Calculated properties

At the r2SCAN+rVV10 level, Br2 on am-HfO2 with a surface OH concentration of 6.7×10¹⁴ cm⁻² (coverage 0.84 per nm², intact) (remark: one small patch, and a learned potential made the glass) shows a shortest bond from adsorbate Br to surface Hf of 3.37 Å, a shortest hydrogen bond (O-H···Br, from the surface's H to the acceptor) of 2.66 Å and a largest change in Br-Br bond length on adsorption of 0.113 Å.